compound, space group, theory, result
Ca2Ag4Zn5, Fmmm, r2SCAN, per-atom electron population of the occupied Ag(4d) states 9.9; centroid of the occupied Ag 4d PDOS (EF = 0) -5.26 eV; per-atom electron population of the occupied Zn(3d) states 10; centroid of the occupied Zn 3d PDOS (EF = 0) -7.55 eV
NpZrS4, C2/m, r2SCAN+rVV10, per-atom electron population of the occupied Np(6d) states 2.3; per-atom electron population of the occupied Np(5f) states 3.9; Np 5f-band center vs. VBM (occupied states) -0.60 eV; per-atom electron population of the occupied Zr(4d) states 2.5; per-atom electron population of the occupied S(3p) states 4.5; S 3p-band center vs. VBM (occupied states) -2.14 eV
Ac2O3, P-3m1, r2SCAN, per-atom electron population of the occupied Ac(6d) states 1.1; Ac 6d-band center vs. VBM (occupied states) -1.72 eV; per-atom electron population of the occupied Ac(5f) states 0.4; Ac 5f-band center vs. VBM (occupied states) -1.14 eV; per-atom electron population of the occupied O(2p) states 4.7; O 2p-band center vs. VBM (occupied states) -1.18 eV
VFe2Rh3, #65, r2SCAN, per-atom electron population of the occupied V(3d) states 3.7; centroid of the occupied V 3d PDOS (EF = 0) -2.38 eV; per-atom electron population of the occupied Fe(3d) states 6.5; centroid of the occupied Fe 3d PDOS (EF = 0) -3.60 eV; per-atom electron population of the occupied Rh(4d) states 8.4; centroid of the occupied Rh 4d PDOS (EF = 0) -3.04 eV
CsRbPtTe2, Imm2, r2SCAN+rVV10, per-atom electron population of the occupied Cs(5p) states 6.0; Cs 5p-band center vs. VBM (occupied states) -8.98 eV; per-atom electron population of the occupied Rb(4p) states 6.0; Rb 4p-band center vs. VBM (occupied states) -11.85 eV; per-atom electron population of the occupied Pt(5d) states 9.1; Pt 5d-band center vs. VBM (occupied states) -2.49 eV
Rh2InTe, #14, r2SCAN, per-atom electron population of the occupied Te(5s) states 1.7; centroid of the occupied Te 5s PDOS (EF = 0) -12.85 eV; per-atom electron population of the occupied Te(5p) states 3.8; centroid of the occupied Te 5p PDOS (EF = 0) -5.03 eV
Ta3GeC2, #194, r2SCAN, per-atom electron population of the occupied C(2p) states 3.3; centroid of the occupied C 2p PDOS (EF = 0) -5.29 eV
Mg2AuIn8, #123, r2SCAN, per-atom electron population of the occupied Au(5d) states 9.6; centroid of the occupied Au 5d PDOS (EF = 0) -5.32 eV; per-atom electron population of the occupied In(5s) states 1.3; centroid of the occupied In 5s PDOS (EF = 0) -5.13 eV; per-atom electron population of the occupied In(5p) states 2.1; centroid of the occupied In 5p PDOS (EF = 0) -3.53 eV
InGeF3, #11, r2SCAN+rVV10, per-atom electron population of the occupied In(5s) states 1.8; In 5s-band center vs. VBM (occupied states) -1.32 eV; per-atom electron population of the occupied In(5p) states 0.5; In 5p-band center vs. VBM (occupied states) -3.79 eV; per-atom electron population of the occupied Ge(4s) states 1.5; Ge 4s-band center vs. VBM (occupied states) -4.93 eV
LaRh2Zn2, #139, r2SCAN, per-atom electron population of the occupied La(5d) states 2.2; centroid of the occupied La 5d PDOS (EF = 0) -2.71 eV; per-atom electron population of the occupied La(4f) states 0.2; centroid of the occupied La 4f PDOS (EF = 0) -1.86 eV; per-atom electron population of the occupied Rh(4d) states 8.6; centroid of the occupied Rh 4d PDOS (EF = 0) -2.12 eV
PbPdH2F8, #12, r2SCAN+rVV10, per-atom electron population of the occupied Pb(6s) states 1.9; Pb 6s-band center vs. VBM (occupied states) -5.14 eV; per-atom electron population of the occupied Pb(6p) states 0.6; Pb 6p-band center vs. VBM (occupied states) -3.82 eV; per-atom electron population of the occupied Pd(4d) states 7.6; Pd 4d-band center vs. VBM (occupied states) -3.69 eV
Mg2Zr2Pt3, #160, r2SCAN, per-atom electron population of the occupied Zr(4d) states 3.1; centroid of the occupied Zr 4d PDOS (EF = 0) -2.90 eV; per-atom electron population of the occupied Pt(5d) states 9.0; centroid of the occupied Pt 5d PDOS (EF = 0) -4.11 eV